formula	space group	system	theory	remark	energy of formation [eV]
Ca2Rh4InSb3	P-4m2, No. 115	neutral Sb vacancy (5-fold site), 30-atom cell, from the pure elements	HSE06	doubtful: it includes the strain energy of another functional's geometry	3.68
BaAl2Ti2O8	P-3	neutral O vacancy (3-fold site), 26-atom cell, from the pure elements	PBEsol	-	6.08
Be17Ta2	R-3m	neutral B interstitial, 38-atom cell, Be-rich	PET-OMat-S (machine-learned potential)	-	2.04
NbAu2	I4/mmm, No. 139	neutral Au vacancy, 27-atom cell, Nb-rich	HSE06	doubtful: it includes the strain energy of another functional's geometry	1.64
CdSnSiO5	C2/c	neutral Si vacancy, 48-atom cell, from the pure elements	PBEsol	-	12.39
ScTiPd6	P4/mmm, No. 123	neutral Pd vacancy (next to 8 Pd and 4 Ti), 32-atom cell, from the pure elements	optB88-vdW	doubtful: it includes the strain energy of another functional's geometry	1.78
TiWCoPt	Pmmm	neutral Ti vacancy, 32-atom cell, from the pure elements	HSE06	doubtful: it includes the strain energy of another functional's geometry	3.81
Sc2AsSe	P4/mmm, No. 123	neutral As on the Sc site (next to 4 As and 2 Se), 32-atom cell, from the pure elements	PBEsol	-	4.38
ScHf2NbO8	I-4, No. 82	neutral Sc on the Hf site (8-fold site), 24-atom cell, from the pure elements	WC	doubtful: it includes the strain energy of another functional's geometry	2.66
Ta3Nb3AsP5	Cm, No. 8	neutral P on the Ta site (site 1 of 3), 36-atom cell, from the pure elements	PBEsol	-	3.92
Mg6CuGa2	P-62m, No. 189	neutral Ga on the Mg site (13-fold site), 27-atom cell, from the pure elements	r2SCAN	-	0.40
Hf2Zr3N4	P-3m1, No. 164	neutral Zr vacancy (3-fold site), 36-atom cell, from the pure elements	r²SCAN+SOC	doubtful: it includes the strain energy of another functional's geometry	3.51
InGa6P3As4	R3m, No. 160	neutral Ga vacancy (site 3 of 6), 42-atom cell, from the pure elements	LDA	doubtful: it includes the strain energy of another functional's geometry	3.42
Cu14ZnIn	P4/mmm, No. 123	neutral Cu vacancy (site 4 of 5), 32-atom cell, from the pure elements	HSE06	doubtful: it includes the strain energy of another functional's geometry	1.15
Pd5In6	C2/m, No. 12	neutral In vacancy (12-fold site), 33-atom cell, Pd-rich	PET-MAD-S 1.6 (machine-learned potential)	-	0.30
CdHg3Zn3Te7	R3m	neutral Zn-on-Hg antisite (site 2 of 3), 42-atom cell, from the pure elements	SevenNet-0+D3(BJ) (machine-learned potential)	-	-0.61
ordered InP0.5Sb0.5	P3m1, No. 156	neutral P vacancy (site 1 of 3), 36-atom cell, from the pure elements	LDA	doubtful: it includes the strain energy of another functional's geometry	1.89
AgCuHgGeTe4	I-4	neutral Ge-on-Ag antisite, 32-atom cell, from the pure elements	r²SCAN+SOC	doubtful: it includes the strain energy of another functional's geometry	1.54
LaGeI	P-3m1, No. 164	neutral interstitial O, 24-atom cell, from the pure elements	r²SCAN+rVV10	doubtful: it includes the strain energy of another functional's geometry	-4.30
Co2PdAl3	P4/mmm, No. 123	neutral Co vacancy, 24-atom cell, from the pure elements	PBEsol	-	1.47
LuNi4Cd	F-43m, No. 216	neutral interstitial He, 24-atom cell, from the pure elements	HSE06	doubtful: it includes the strain energy of another functional's geometry	3.74
LaSi2TaO8	I-4	neutral Si interstitial, 24-atom cell, from the pure elements	PET-OMat-S (machine-learned potential)	-	3.90
Sc3Zr	C2/m, No. 12	neutral Zr vacancy, 32-atom cell, Sc-rich	r²SCAN+SOC	-	1.80
BaTlO6I	P312, No. 149	neutral interstitial O, 27-atom cell, from the pure elements	SevenNet-0 (machine-learned potential)	-	1.00
AuAsS4	P-1, No. 2	neutral Au on the S site (site 3 of 4), 36-atom cell, from the pure elements	HSE06+D3(BJ)	doubtful: it includes the strain energy of another functional's geometry	1.58
MgZrGa6	P4/mmm, No. 123	neutral Ga on the Mg site, 32-atom cell, from the pure elements	MACE-MPA-0 (machine-learned potential)	-	0.51
Mn6FeGaN2	Fm-3m, No. 225	neutral Ga vacancy, 40-atom cell, from the pure elements	r2SCAN	-	2.61
UNi2P2	I4/mmm, No. 139	neutral P on the Ni site, 25-atom cell, from the pure elements	LDA	-	1.76
ScAlNb2O8	Cm	neutral Al-on-Nb antisite (5-fold site), 36-atom cell, from the pure elements	HSE06	doubtful	5.12
In3Al3As4Sb2	Cm, No. 8	neutral Sb vacancy (next to 4 Al), 36-atom cell, from the pure elements	PBEsol	doubtful	2.88
VNiP	P-62m, No. 189	neutral vanadium vacancy, 27-atom cell, from the pure elements	HSE06	doubtful: it includes the strain energy of another functional's geometry	1.31
RuRh2NiAl4	Amm2	neutral Ni-on-Rh antisite (site 1 of 2), 32-atom cell, from the pure elements	LDA	doubtful: it includes the strain energy of another functional's geometry	1.19